BaMnWO6 in P312, no. 149, +2% uniaxial deformation along [11-20], cell otherwise fixed by HSE06 -> magnetic moment 0.33 μB per atom